DFT results

The band of the antisymmetric C-H stretch of CH3 bonded to N (mixed with the symmetric C-H stretch of CH3 bonded to N; the 3rd highest in wavenumber of 3 such; one mode per cell) at the reacting site after the step Hf(NMe2)4 → Hf(NMe2)3* + NMe2* on adsorbate-free GaN(10-10) (cell area 1.0 nm²) was studied in r2SCAN+rVV10 (remark: the product may have lower forms), where its average bond length for the stretching mode equals 1.103 Å, its Cartesian spring constant between the bonded atoms along the internuclear axis equals 26.7 eV/Å² and its relative weight of the specified vibration in the band equals 55 %.
Within rev-vdW-DF2//r2SCAN+rVV10, the reaction Ni(Me2amd)2* → Ni(Me2amd)2(g) (Me2amd = N,N'-dimethylacetamidinate) at the added Ni atom (originally bonded to 4 Cl) on NiCl2(10-14) with an extra NiCl2 formula unit (1.44 nm² surface cell) (remark: not checked against measurements; another spin state is close in energy; its electronic state is in doubt) is found to have an energy change on desorption of the etch product of 2.45 eV.
The reaction Sn* + 4 F* + 3 iPrOH(g) → Sn vacancy + SnF(OiPr)3(g) + 3 HF(g) at a top Sn atom (originally bonded to 5 O and 1 F) on fluorinated rutile SnO2(110) slab with 9.3 surface F per nm² (1.29 nm² surface cell) was studied in RPBE//r2SCAN+rVV10 (remark: r2SCAN+rVV10 missed its lab check on which materials etch; sensitive to the slab's thickness), where its overall energy of reaction per atom etched equals 3.73 eV.
The recoil ejection of SiCl from the surface of H/Si0.5Ge0.5(100)-(2×1) (1 H per dimer atom) + HCl (0.8 nm⁻²) (collective outward-normal kick to SiCl, 1 Si-Si and 2 Si-Ge surface bonds, Si 1.93 Å below the highest atom, 1.22 nm² cell, 0 K) was studied in r2SCAN molecular dynamics (remark: not checked against measurements), where its estimated asymptotic outward kinetic energy of SiCl for an initial recoil energy of 8.763 eV equals 0.42 eV.
aqueous hydrolytic cleavage of Si-N in SiF2-NH within the SiF2NH(SiH2NH) ring, a model for silicon nitride (in neat water with 3 additional explicit waters, associative route) was studied in PBE0-D3(BJ)/SMD//B3LYP-D4 (remark: this method missed its lab check; ωB97M-V's Si-N barriers are far below those from measured etch rates), where its largest free energy barrier at 25 °C measured from the reactants or any preceding minimum equals 29.0 kJ mol⁻¹ and its lg(k/s⁻¹) per bond from Eyring theory in pure H2O at 25 °C equals 7.7.
Within HISS, S on O's site in alpha-quartz GeO2 (space group P3121) (net spin 1 μB at charge +1 and 0 μB at charge 0) (remark: the same atoms are lower as another defect; such values missed their lab check) is found to have a vertical emission energy for radiative electron capture at charge state +1 of 3.60 eV, a vertical absorption energy for exciting an electron from the defect at charge 0 to the conduction band of 5.74 eV, a vertical photoluminescence energy for hole capture at charge 0 of 1.17 eV and a Franck-Condon photoionization energy for hole release from charge +1 of 3.31 eV.
Within ωB97X-D3(BJ), gaseous SeCl(NiPr2) (name: chloro(diisopropylamido)selenium) is found to have a ZPE of 5.399 eV.
The C–Li complex (C_{O}–Li_{i}) in low quartz (SiO2) (total magnetic moment 2 μB for q = +1 and 1 μB for q = 0, metastable configuration at q = +1) was studied in r2SCAN (remark: the pair isn't bound at some charges), where its configuration-coordinate difference ΔQ between the q = +1 and q = 0 equilibrium geometries equals 1.89 amu^½ Å and its largest atom displacement on changing charge state, +1/0 equals 0.20 Å.